## CaLa3Te4 (space group Cmmm)
optB88-vdW results
density of states within about 0.4 eV of the Fermi level: 0.530 states/eV per atom

## Zr4N3 (space group I4/mmm)
r²SCAN results
lattice constant a: 4.579 Å
lattice constant c: 9.250 Å

## Zn3BPO7 (space group Cm)
HSE06 results
calculated band gap: 5.28 eV

## LiInI4O12 (space group P-1), ultrathin sheet, 2 ML
r2SCAN+D3(BJ) results
electron affinity: 3.43 eV

## V2MoS6 (space group C2/m), ultrathin sheet, 1L
rVV10 results
work function: 5.81 eV

## Cs2OsO4 (space group I-42m)
HSE06 results
calculated band gap: 2.55 eV

## Sr2PtZn7 (space group P-4m2), neutral platinum on the zinc site (site 1 of 5), simulation box of 30 atoms
r2SCAN+SOC results
density of states within about 0.4 eV of the Fermi level: 0.432 states/eV per atom

## Ti2W(110) slab (space group I4/mmm), slab thickness = 9.0 Å
PBEsol results
work function: 4.65 eV

## Ca2SiS4 (space group Fddd), (001) surface, 11.2 Å film
BLYP results
electron affinity: 2.90 eV

## ordered SnS1.2Se0.8 (space group C2/m), ultrathin sheet, 2 ML
LDA results
electron affinity: 5.48 eV

## Ga4AlN2P3(11-20) slab (space group R3m), slab thickness = 7.2 Å
r²SCAN results
surface energy: 0.56 J/m2

## CrRh2Te4(001) slab (space group C2/m), slab thickness = 5.9 Å
PBEsol results
work function: 4.81 eV